First-principles data

Within HISS, Ni₂AuAg₃ (No. 123) (remark: doubtful; without LO-TO splitting) is found to have an ω_max(Γ) of 193 1/cm.
Cd3Be2Se2Te3 (R3m) was studied in PET-OMAD-S (machine-learned potential), where its formation energy per atom equals -0.35 eV per atom.
MgZr₃P (No. 221) was studied in WC (remark: without LO-TO splitting), where its ω_max(Γ) equals 513 1/cm.
Within HISS, ordered PbHf₀.₅Zr₀.₅O₃ (No. 1) is found to have a calculated minimum direct band gap of 4.468 eV.
In3AlS6 (Cm) (at 4 GPa) was studied in HSE06+D3, where its lowest ω_opt(Γ) (< 0 if imaginary) equals -41.42 1/cm.
Within r²SCAN, Y2Ir2In (Immm) (-3% biaxial strain in the (100) plane) is found to have a V/N of 20.8 A^3/atom.
BaCaCdSb₂ (No. 36) was studied in GGA-PBEsol, where its K_0 equals 38 GPa.
Ba2AgAs (Fm-3m) was studied in GGA-PBEsol (remark: without LO-TO splitting), where its ω_max(Γ) equals 100 1/cm.
Within HSE, Li3TaSSe3 (R3m) is found to have a calculated minimum direct band gap of 3.957 eV.
Within GGA-PBEsol, SrRuZn (P-6m2) is found to have a D(E) averaged from about 0.2 eV below to about 0.2 eV above E_F of 0.804 states/eV per atom, a mean Fermi speed of 3.367 10⁵ m/s, a c-axis Drude plasma frequency of 4.034 eV, a direction-averaged resistivity scaling figure of merit (ρ_0λ) of 12.39 10⁻¹⁶ Ω m², a bulk resistivity × MFP, basal plane of 12.03 10⁻¹⁶ Ω m² and a bulk resistivity × MFP, c direction of 13.20 10⁻¹⁶ Ω m².
CaMoSe₄ (No. 88) (at the lattice parameters of SrMoSe₄) was studied in PET-OMat-S (machine-learned potential) (remark: without LO-TO splitting), where its ω_max(Γ) equals 326 1/cm.
cristobalite-type germanium oxide (No. 92) (under biaxial strain of +1% in the (110) plane) was studied in HSE, where its calculated minimum direct band gap equals 5.467 eV. When unstrained GeO2 (rutile, P42/mnm) is measured, the optical gap is 5.35 eV (direct-allowed transition).
Within optB88-vdW, YPd₃Al₂ (No. 191) is found to have a formation energy per atom of -0.88 eV per atom.
SnHg₂ZnTe₄ (No. 115) was studied in PET-OMat-S (machine-learned potential), where its formation energy per atom equals -0.19 eV per atom.
Within PET-OMAD-S (machine-learned potential), SrMg₂PtGa (No. 107) (remark: without LO-TO splitting) is found to have an ω_max(Γ) of 269 1/cm.
Within GGA-PBEsol, CdPb₄S₅ (No. 71) is found to have a lowest ω_opt(Γ) (< 0 if imaginary) of -39.88 1/cm.
HfNb₂Ru₃ (No. 123) was studied in GGA-PBEsol, where its lowest ω_opt(Γ) (< 0 if imaginary) equals 76.33 1/cm.
Within PET-OMat-S (machine-learned potential), Cd₃HgZn₂Se₆ (No. 8) is found to have a VRH shear modulus G of 18.00 GPa, a Hill-averaged Young's modulus of 47.82 GPa, a maximum zone-centre vibrational frequency of the computational cell of 199.4 1/cm, a VRH Poisson's ratio of 0.328, a polycrystalline longitudinal sound velocity of 3.517 km s⁻¹ and a transverse acoustic velocity v_T in polycrystalline form of 1.779 km s⁻¹.
Within GGA-PBEsol, Cr3Si-type Ti₃Hg is found to have a theoretical density of 8.514 g/cm³, an average nearest-neighbor distance of 2.636 Å, an a of 5.121 Å and an average of the 14 shortest interatomic distances from the Ti site of 2.975 Å. As measured, it has a = 5.189 Å (A15, gamma phase, 540-760 C).
Cu2ZnSiSSe3 (Cm) (+1.6% biaxial strain in the (001) plane) was studied in r2SCAN-L, where its E_strained − E_unstrained equals 1.641 meV/atom and its half-trace of the in-plane stress tensor (compression negative) equals 1.223 GPa.
ordered MgAl₀.₅Ga₁.₅O₄ (No. 166) (+4.5% [112̄0]/[11̄00] shear strain) was studied in r2SCAN+D4, where its mean clamped-ion dielectric constant equals 3.305 and its orientationally averaged refractive index in the long-wavelength limit equals 1.818.
ordered GeS₀.₅Se₀.₅Te (No. 156) was studied in M11-L, where its calculated electronic band gap equals 0.00 eV.
ordered CdS₀.₇₅Te₀.₂₅ (No. 8) (-1.5% [100] uniaxial strain) was studied in r²SCAN, where its V/N equals 27.5 A^3/atom.
Within N12, ordered Hg₀.₂₅Zn₀.₇₅S₀.₂₅Te₀.₇₅ (No. 160) is found to have a formation energy per atom of -0.34 eV per atom.